bare Co(0001) slab, surface Co atom (bonded to H and 9 Co, and to C of the adsorbate; 0.1 Å above the adsorbate-free surface's top heavy atom) beside intact adsorbed AlMe2Cl, coverage 1.19 × 10¹⁴ cm⁻²; RPBE ΔSCF on r²SCAN+rVV10 geometries (remark: its lab check passed, but had no case like this; partly dissociated, with a bond stretched by over 18%; at best metastable, as a reacted form is lower; about the mean of a spin-split line); Co 2p3/2 chemical shift referenced to the substrate's own Co 2p3/2 line -0.13 eV